{"formula": "1T-titanium disulfide", "sg": "P-3m1", "case": "Ru replacing Ti, 1 in 9", "xc": "r2SCAN", "remark": "doubtful: it includes the strain energy of another functional's geometry", "substitutional energy [eV]": 3.81}